Computed values

Ti2PBi (P63/mmc), neutral Bi-on-P antisite, 32-atom cell, from the pure elements; LDA (remark: doubtful: it includes the strain energy of another functional's geometry); formation energy: 2.79 eV
Pb3 Se4 Sn2 Te1 (#160); HSE06; calculated minimum direct band gap: 0.489 eV